{"formula": "bare wurtzite ZnO(10-10)", "case": "Si atom (in C3H9Si; bonded to 3 C, and to O of the surface) of reacted SiMe3Cl (split into C3H9Si (on O) and Cl (on Zn)), coverage 0.75 per nm²", "xc": "r²SCAN+rVV10", "remark": "other products may be lower", "shortest Si-C bond distance [Å]": 1.86, "longest Si–C bond length [Å]": 1.88, "adsorbate–substrate bond distance d(Si–O) [Å]": 1.70, "z coordinate relative to the highest non-hydrogen atom of the slab without adsorbate [Å]": 1.8}
{"formula": "clean 4H-SiC (11-20)", "case": "surface Si atom (bonded to 3 C, and to Cl of the adsorbate; 0.1 Å below the adsorbate-free surface's top heavy atom; one of 2 alike) beside reacted SiH2Cl2 (split into ClH2Si (on C and Si) and Cl (on Si)), surface coverage 0.93 nm⁻²", "xc": "r²SCAN+rVV10", "remark": "other products may be lower", "shortest Si-C bond distance [Å]": 1.76, "longest Si–C bond length [Å]": 1.88, "length of the Si-Cl bond to the adsorbed species [Å]": 2.36}
{"formula": "HfO2 (amorphous, bare surface)", "case": "Si atom (in C3H9Si; bonded to 3 C, and to O of the surface) of reacted SiMe3Cl (split into C3H9Si (on O) and Cl (on Hf)), surface coverage 0.84 nm⁻²", "xc": "r²SCAN+rVV10", "remark": "one small patch, and a learned potential made the glass; other products may be lower", "shortest Si-C bond distance [Å]": 1.85, "longest Si–C bond length [Å]": 1.90, "adsorbate–substrate bond distance d(Si–O) [Å]": 1.68, "z coordinate relative to the highest non-hydrogen atom of the slab without adsorbate [Å]": 1.0}